Simulation summary

gas-phase reaction MnI(CO)5 → Mn(CO)5 + I
functional: PBE0-D3(BJ)
bond-breaking enthalpy at 298 K: 211.4 kJ/mol
ΔS of reaction at T = 298 K and p = 1 bar: 142 J/(mol K)

baddeleyite-type HfO₂, Na atom occupying a Hf lattice site, net magnetization 1 μB (q = -2), 0 μB (q = -3)
functional: HISS
remark: one charge is never the lowest (negative U); such values missed their lab check
vertical luminescence energy for conduction-band electron capture, initial defect charge -2: 2.89 eV
vertical excitation energy from the defect level to the CBM, initial charge state -3: 6.18 eV

tetragonal (P42/nmc) Hf0.5Zr0.5O2 with Ce on 37.5% of the cation sites, stress-free, one quasi-random Ce12Hf10Zr10O64 cell
functional: GGA-PBEsol
minimum pseudocubic lattice parameter: 5.195 Å
intermediate pseudocubic lattice parameter: 5.199 Å
longest pseudocubic axis: 5.253 Å

the gas-phase ion-pair formation e⁻ + MeN=CH2 → CH2NCH2⁺ + H⁻ + e⁻, parent molecule: N-methylmethanimine
functional: r2SCAN-D4//ωB97X-D3(BJ)
remark: not checked against measurements
thermochemical threshold Eth(0 K): 9.76 eV

gas-phase reaction MoO2Br2 → MoO2Br + Br
functional: CCSD(T)//PBE0-D3(BJ)
remark: not checked against measurements
reaction enthalpy ΔrH at T = 298 K: 346.5 kJ/mol

AlN(101̄0) passivated with NH₂ on Al and H on N, one on each top-layer atom, reaction N-H* + Hf(NMe2)4 → N-Hf(NMe2)3* + HNMe2 (first ligand exchange), A = 0.93 nm² per surface cell
functional: r2SCAN+rVV10
remark: crowded by its periodic images
zero-point energy correction to the activation energy from the adsorbed state: -0.13 eV
ΔZPE of the transition state relative to the separated reactants: -0.10 eV

PF₃⁻ + Mo(CO)₂ fragmentation channel of gas-phase Mo(CO)₂(PF₃)⁻
functional: ωB97M-V//ωB97X-D3(BJ)
remark: not checked against measurements; a ground state's spin is unsure
D(0 K): 3.95 eV

the gas-phase dissociative electron attachment e⁻ + C2F3 → C2F2 + F⁻, parent molecule: trifluorovinyl radical
functional: ωB97M-V//ωB97X-D3(BJ)
remark: not checked against measurements
thermochemical threshold Eth(0 K): -0.16 eV